Calculations on La dopant on the Hf site at the 180° (010) domain wall in orthorhombic Pca2_1 Hf0.5Zr0.5O2 (for a defect in the -1 charge state at (0, 0, 0) of the nonpolar parent cell, one per 53 Å² of Pbca-like wall, tetragonal distortion inverted, polar layers in registry, cation layers alternating along c) with HSE06 on r2SCAN+rVV10 geometries (remark: not checked against measurements; uncorrected for its images' field, which can attract the wall) yield a defect binding energy at the domain wall, where positive values favour binding of 0.084 eV and an unsigned energy difference of the defect between the two domains of 0.000 eV.

Calculations on a molybdenum substitutional on magnesium in rutile magnesium difluoride with HSE06 yield a PL FWHM (300 K, electron capture, initial charge +2) of 0.87 eV.